Computed values

O-vacancy defect near the interface of an amorphous Al2O3 film on amorphous SiO2, 3.2 Å into the amorphous Al2O3 from interface 2, at a site bonded to 3 Al by HISS (remark: one site in one model; a metastable level in HSE06; not converged with the cell's size; an unsure charge correction; a lower structure may be missing; the same calculation in HSE06 missed its lab check) → transition level above valence band of amorphous Al2O3 (+2/+1) 4.92 eV